Calculated properties

Crystal, Symmetry, Case, Theory, Remark, Result
TiN(001)/a-ZrO2/TiN(001) MIM structure with 5.2 added oxygen atoms per nm², -, O atom (bonded to 1 Ti at 1.87 Å and 2 Zr at 2.12 to 2.22 Å; 2.8 Å from the defect's centre; 1.9 Å into the amorphous ZrO2 from the electrode's outer plane) at F on O's site (1.9 Å into the amorphous ZrO2 from the electrode's outer plane) in a stack, PBEsol ΔSCF on r²SCAN geometries, atoms' shifts narrowly missed their lab check; one small model of the interface, core-level O 1s binding-energy shift (relative to the same atom without the defect) 0.12 eV; initial-state part of the O 1s shift (relative to the same atom without the defect) 0.09 eV; final-state (screening) part of the O 1s shift (relative to the same atom without the defect) 0.03 eV
α-quartz silica, #154, "Tc incorporated on the Si sublattice, charge -1, spin 2, about C2 symmetry, nucleus: O with 2 Si at 1.60 to 1.62 Å, 3.54 Å from the atom with the most spin, mean of 2 alike", hybrid DFT (HSE06), -, isotropic ¹⁷O hyperfine coupling a -0.44 MHz; axial ¹⁷O hyperfine coupling b (A∥ = a + 2b) -0.23 MHz; quadrupole coupling eQVzz/h of ¹⁷O -5.71 MHz; field-gradient asymmetry η 0.06; net spin on the atom (in its Voronoi cell) 0.003 electrons; net p spin on the atom (in its PAW sphere) 0.001 electrons